Simulation summary

## 21R-SiC in R3m, Mn substituting for Si (site 1 of 7), 14.3% Mn
r2SCAN results
calculated gap between filled and empty levels: 0.000 eV

## trigonal Ga3NPAs in P3m1, Si-on-As substitution (Si_As) (site 1 of 2), 1 in 8
HSE06 results
calculated gap between filled and empty levels: 0.000 eV

## Ba3VO6 in Cmc21, Cs substituting for Ba (7-fold site), 8.33% Cs
HSE06 results
calculated gap between filled and empty levels: 0.282 eV
largest spin moment on one atom: 0.633 μB

## tetragonal YbOBr (ytterbium oxybromide) in P4/nmm
HSE06+D3(BJ) results
remark: 4f levels left out
calculated gap between filled and empty levels: 5.542 eV